compound & symmetry & method & mean nearest-neighbour (NN) distance of arsenic for a coordination number of 6 [Å] & mean nearest-neighbour (NN) distance of phosphorus for a coordination number of 6 [Å] \\
\hline
ordered NbAs0.5P1.5 & Cm & DFT-PBEsol & 2.622 & 2.620 \\